Simulation summary

1. Sc4ZrNi2Bi in Fmmm: DFT (r2SCAN) electronic density of states near the Fermi level (within about 0.4 eV) 0.951 states/eV per atom
2. Al5NiPt3 in P3m1, No. 156: DFT-PBEsol electronic density of states near the Fermi level (within about 0.4 eV) 0.532 states/eV per atom
3. CaPtGeSi2 in I4mm, As substituting for Ge, 1 in 9: r2SCAN+SOC electronic density of states near the Fermi level (within about 0.4 eV) 0.259 states/eV per atom
4. AgAu2Pd4 in P1, No. 1, neutral silver vacancy (VAg) (next to 2 Ag, 2 Au and 8 Pd), 28-atom cell: MGGAC electronic density of states near the Fermi level (within about 0.4 eV) 0.995 states/eV per atom
5. Sn6Ge14As in P1, far pair: MS2 electronic density of states near the Fermi level (within about 0.4 eV) 0.213 states/eV per atom
6. Ge3Si7C2 in P3m1, In substituting for Ge (next to 1 Ge and 3 Si), 1 in 12: GFN1-xTB (tight binding) electronic density of states near the Fermi level (within about 0.4 eV) 0.162 states/eV per atom
7. CuPd2Y3 in P-3m1, No. 164: DFT-PBEsol electronic density of states near the Fermi level (within about 0.4 eV) 0.682 states/eV per atom
8. Mo5Nb2Ti in I4/mmm, No. 139: SG4 electronic density of states near the Fermi level (within about 0.4 eV) 0.808 states/eV per atom
9. Ag3PSe4 in P-43m, No. 215: N12 electronic density of states near the Fermi level (within about 0.4 eV) 0.209 states/eV per atom
10. Al2LaPd4Zn in R-3m, No. 166, neutral lanthanum antisite on the aluminum site (LaAl), 32-atom cell: vdW-DF-C09 electronic density of states near the Fermi level (within about 0.4 eV) 0.466 states/eV per atom
11. Nb8As3P5 in Cmm2, neutral P-on-As antisite (site 1 of 2), 32-atom cell: hybrid DFT (HSE06) electronic density of states near the Fermi level (within about 0.4 eV) 0.162 states/eV per atom
12. Al2CuMo in P4/mmm, No. 123: mBEEF electronic density of states near the Fermi level (within about 0.4 eV) 0.399 states/eV per atom, spin polarization ratio near the Fermi energy 22.49 %, largest single-site spin moment (m_max) 0.520 Bohr magnetons
13. Cr3Si-type Mo3Sn, iridium on the tin site (IrSn), 1 in 8: HISS electronic density of states near the Fermi level (within about 0.4 eV) 0.456 states/eV per atom
14. GaPd3Pt12 in P4/mmm, No. 123, neutral palladium vacancy (VPd) (site 1 of 2), 32-atom cell: DFT (r2SCAN) electronic density of states near the Fermi level (within about 0.4 eV) 1.101 states/eV per atom
15. beta-ZrSi in Cmcm, Zn substituting for Si, 1 in 12: HISS electronic density of states near the Fermi level (within about 0.4 eV) 0.255 states/eV per atom
16. Mo3NbV in C2/c, No. 15, iron on the molybdenum site (Fe(Mo)) (next to 7 Mo, 6 Nb and 1 V), 1 in 18: r2SCAN+rVV10 electronic density of states near the Fermi level (within about 0.4 eV) 0.600 states/eV per atom